r²SCAN gives trigonal K₃Ba₇₀(BO₃)₂₄P₂₃ [P-3m1, no. 164] a theoretical band gap of 1.25 eV.
HSE06 predicts that tetragonal BeZnAl₂As₂Te₂ [P-42₁m, no. 113] has a theoretical band gap of 2.39 eV.
DD-r²SCANH with spin-orbit coupling gives hexagonal RbGaH₃ [P-62m, no. 189] a theoretical band gap of 5.25 eV.
r²SCAN predicts that hexagonal LiTaB₃ [P6/mmm, no. 191] (spin polarization neglected) has a theoretical band gap of 0.00 eV.